We ran DFT-PBE on the Sb(Si) defect (site 3 of 3) in ordered Sn0.25Ge0.125Si0.625 [Cmm2] (1 in 20) (remark: doubtful: it includes the strain energy of another functional's geometry) and found that its ΔE_sub is 0.67 eV.

We ran DFT-r2SCAN on the V(Al)⁰ defect in Re2AlB2 (rhenium aluminum boride) [Cmmm] (25-atom cell) and found that its DOS within ~0.4 eV of E_F is 0.266 states/eV per atom.

We ran DFT-PBE on ordered Sn0.5Ge0.5Te [C2/m] (remark: doubtful: the gap is so narrow that the bands may be crossed or inverted) and found that its computed E_gap is 0.06 eV.

We ran DFT-PBEsol on rock-salt GdN and found that its net magnetic moment μ is 3.50 μB/atom. In experiments on GdN (Fm-3m), the saturation moment per atom is 3.5 μB.

We ran DFT (LDA) on alpha-Ga2O3 [R-3c] and found that its orientationally averaged effective hole mass (harmonic average) is 1.391 m_e.

When a film, in (100) orientation, of MgSiO3 (about 10 Å thick (on the ordered crystal's own axes), with Ge for the outermost Si) is calculated with DFT-PBEsol, the EA is 4.01 eV.

We ran DFT (LDA) on a cubic BN(110) slab (12.8 Å film) and found that its VBM depth below vacuum is 6.92 eV.

We ran DFT-PBE on a Cu3Au-type Pd3Sn(111) slab (13.8 Å film) (remark: doubtful: it includes the strain energy of another functional's geometry) and found that its surface formation energy is 1.11 J m-2.

When the V(Cl)⁰ defect in CaCH2O3Cl [C2/m] (32-atom cell) is calculated with DFT-PBEsol, the mean outward displacement of first-shell atoms from the defect site is 0.158 angstrom and the maximum displacement of a host atom from its unrelaxed position is 0.251 angstrom.

We ran DFT-PBE on a (10-10)-oriented surface of Sc2InN3 (scandium indium nitride) [P-3m1] (11.3 Å film) and found that its surface formation energy is 2.61 J m-2.

We ran PBE+D3 on the Te(I) defect (site 1 of 2) in 4H-CdI2 (1 in 16) (remark: doubtful: it includes the strain energy of another functional's geometry) and found that its ΔE_sub is 2.06 eV.

When a (100)-oriented surface of Hf3Ge2 (hafnium germanide) [P4/mbm] (14.2 Å film) is calculated with DFT (LDA), the electron work function is 4.20 eV.

We ran DFT-r2SCAN on the Ga(Ge) defect (next to 3 Se) in a sheet of Ge3SSeTe (1 in 12) (remark: doubtful: it includes the strain energy of another functional's geometry) and found that its ΔE_sub is -0.41 eV.

We ran DFT-r2SCAN on Si3As3N [P6_3/m] and found that its E_f is -0.07 eV per atom.

We ran DFT-PBE on a (110)-oriented surface of NbMn2Al intermetallic [Fm-3m] (8.5 Å film) and found that its electron work function is 4.58 eV.

When Au2AgSn intermetallic [P-6m2] is calculated with optB88-vdW, the DOS within ~0.2 eV of E_F is 0.493 states/eV per atom.

When Os4Cd3Si3 [C2/m] is calculated with DFT-PBEsol, the E_f is 0.06 eV per atom.

We ran MACE-MPA-0 (machine-learned potential) on YAl4GaN6 (yttrium aluminum gallium nitride) [C2] and found that its V/N is 9.8 Å3/atom.

When the V(Si)⁰ defect (site 1 of 2) in LaSi2TaO8 [I-4m2] (36-atom cell, from the pure elements) is calculated with DFT-PBEsol (remark: doubtful), the formation enthalpy is 9.57 eV.

We ran HSE06@PBE on the (11-20) surface of Zn2SeTe [P3m1] (8.3 Å film) and found that its computed minimum direct energy gap is 2.791 eV. In experiments on bulk ZnSe0.5Te0.5 (alloy, F-43m), the band gap is 2.3 eV.

When a (100)-oriented surface of TiTaCo2Si2 (titanium tantalum cobalt silicide) [Pmn2_1] (5.5 Å film) is calculated with DFT-PBE (remark: doubtful: it includes the strain energy of another functional's geometry), the surface formation energy is 2.72 J m-2.

When an ordered Ga0.5Al0.5N(010) slab [Pmc2_1] (5.5 Å film) is calculated with DFT-PBE, the mean distance to the closest neighbouring atom is 1.849 angstrom, the distance between the top and bottom atomic planes of the slab is 3.505 angstrom and the minimum nearest-neighbour distance is 1.834 angstrom.

We ran revPBE on PtS2 (platinum sulfide) [Pnnm] and found that its DOS within ~0.2 eV of E_F is 0.478 states/eV per atom.

We ran SevenNet-l3i5 (machine-learned potential) on Al4HfZrC5 [R3m] and found that its bulk modulus B is 176 GPa.

We ran PBE+D3(BJ) on ScNbS4 (scandium niobium sulfide) [P2/m] and found that its average spacing between neighboring layers is 5.543 angstrom.

We ran rVV10 on an atomically thin sheet of HfTaS2Te2 [P2/m] (2 layers) and found that its computed E_gap is 0.00 eV.

We ran DFT-PBE on an atomically thin sheet of As2Se3 and found that its unit-cell parameter a is 3.773 angstrom, its unit-cell parameter b is 9.727 angstrom and its thickness between the outermost atoms is 5.751 angstrom.

When an atomically thin sheet of Bi2Te2Se [R-3m] (1 layer) is calculated with DFT (LDA), the energy of cleavage is 0.36 J m-2.

We ran DFT-r2SCAN on SnTe2 (tin telluride) [Pa-3] and found that its computed E_gap is 0.00 eV.

We ran DFT-PBEsol on an atomically thin sheet of CdTiCl6 (cadmium titanium chloride) and found that its computed largest E_g near the Fermi energy is 2.030 eV and its computed E_LUMO − E_HOMO is 2.030 eV.

When the (100) surface of W3Mo2 [C2/m] (13.0 Å film) is calculated with DFT-PBE, the surface formation energy is 3.42 J m-2.

When a (100)-oriented surface of CdO (cadmium oxide) [P4_2/mnm] (9.2 Å film) is calculated with DFT-PBEsol, the EA is 5.28 eV.